We ran r²SCAN on LaMnSiF [R-3m, No. 166] and found that its volume is 20.0 Å³ per atom. We ran r²SCAN+U on CoFe<sub>3</sub>O<sub>6</sub> [C2, No. 5] and found that its volume is 10.0 Å³ per atom.